Calculated properties

## tetragonal Hf3CN2 [P4/mmm], Sn atom occupying a Hf lattice site (next to 2 C and 4 N), 1 out of 24
r2SCAN results
remark: doubtful
substitution energy: 6.40 eV